Computed values

[AM05] Al4Se3S2 in C2/m: calculated VBM–CBM gap = 0.00 eV